DFT results

AlSe in C2/m, sheet, 1 layer
functional: rev-vdW-DF2
CBM effective mass: 0.34 m₀

monoclinic Ge2N8Si3Zr in Pm
functional: PBE
CBM effective mass: 0.46 m₀

monoclinic PtS2Se2Sn in Pm, 2D form, 3 ML
functional: PBE+D3(BJ)
remark: doubtful
CBM effective mass: 0.90 m₀

rhombohedral HfSe6Zr2 in R-3, 2D form, 1L
functional: PBE+D3(BJ)
CBM effective mass: 0.33 m₀

rhombohedral Cd2HgMg2S5 in R3m
functional: PBE+D3
CBM effective mass: 0.16 m₀

monoclinic Br4MgZn in P2/m
functional: PBE+D4
CBM effective mass: 0.34 m₀

orthorhombic MoO6W in Pmn21, 2D form, 2 ML
functional: rev-vdW-DF2
CBM effective mass: 0.52 m₀

Sn2Pt2S7Se in Cm
functional: LAK
CBM effective mass: 0.52 m₀